Calculations on the band of the Si-O stretch of O bonded to B and Si (mixed with the bend of OH bonded to Si; motion of the slab's own bonds; one mode per cell) at the reacting site after the step O-H* + BCl3 → O-BCl2* + HCl on α-cristobalite SiO2(101) with a single-silanol density of 4.9 nm⁻² (1.6 nm² surface cell) with r²SCAN+rVV10 (remark: such values missed their lab check in r2SCAN+rVV10; the product may have lower forms) yield a harmonic wavenumber of 887 1/cm.